[HISS] Si-I, N interstitial neighboring substitutional As, overall spin moment 0 μB when the defect charge is +2, 1 μB when it is +1 (remark: one charge is never the lowest (negative U); the pair isn't bound at some charges; such values missed their lab check): relaxation energy in charge state +2, from the equilibrium geometry of charge state +1 = 0.17 eV, Huang-Rhys parameter for charge state +2, from the relaxed geometry of charge state +1 = 6.3, energy of the effective phonon mode at charge +2, 1D configuration coordinate for the +2/+1 transition = 26 meV, relaxation energy in charge state +1, from the equilibrium geometry of charge state +2 = 0.10 eV, Huang-Rhys parameter for charge state +1, from the relaxed geometry of charge state +2 = 4.1, energy of the effective phonon mode at charge +1, 1D configuration coordinate for the +2/+1 transition = 25 meV
[DD-r2SCAN] 4H-SiC, Si vacancy neighboring Sc substituting for Si, one Si(h) and one Si(k) site, total magnetic moment 2 μB in charge state -1 and 3 μB in charge state -2, metastable configuration for charge -1 (remark: the same atoms are lower as another defect; may be a broken-symmetry spin state; the spin is unsure; the pair isn't bound at some charges; such values missed their lab check): relaxation energy in charge state -1, from the equilibrium geometry of charge state -2 = 0.24 eV, Huang-Rhys parameter for charge state -1, from the relaxed geometry of charge state -2 = 3.4, energy of the effective phonon mode at charge -1, 1D configuration coordinate for the -1/-2 transition = 57 meV, relaxation energy in charge state -2, from the equilibrium geometry of charge state -1 = 0.24 eV, Huang-Rhys parameter for charge state -2, from the relaxed geometry of charge state -1 = 3.4, energy of the effective phonon mode at charge -2, 1D configuration coordinate for the -1/-2 transition = 57 meV
[HISS] cuprite (Cu₂O), H interstitial, N↑ − N↓ equivalent to 0 μB at q = +1 and 1 μB at q = 0, higher-lying local minimum at q = 0 (remark: from an extrapolated curve; such values missed their lab check): relaxation energy in charge state 0, from the equilibrium geometry of charge state +1 = 0.85 eV
[HSE06 hybrid DFT] hexagonal La2O3 (space group P-3m1), Ge on La's site, net spin 1 μB at charge 0 and 0 μB at charge -1, in a metastable form at charge -1 (remark: one charge is never the lowest (negative U); such values missed their lab check): relaxation energy in charge state 0, from the equilibrium geometry of charge state -1 = 1.71 eV, relaxation energy in charge state -1, from the equilibrium geometry of charge state 0 = 1.77 eV